Crystal; Space group; Case; Method; Remark; Highest-frequency Γ mode without LO–TO splitting [cm-1]
In3Al2N2P3; R3m; +1.2% uniaxial strain along [1-100]; PET-OMAD-S (machine-learned potential); without LO-TO splitting; 689
Pb2Te3; R-3m; -; rVV10; without LO-TO splitting; 101